According to HSE06 hybrid DFT, Si substituting for In (site 1 of 3) in In3Ga3B2As8 (Pm) (1 in 6) (remark: doubtful: it includes the strain energy of another functional's geometry) has a substitutional energy of 1.12 eV.